First-principles data

[DFT (r2SCAN)] TaW5(0 0 1) surface (Cmmm): γ_surf = 3.4 J m-2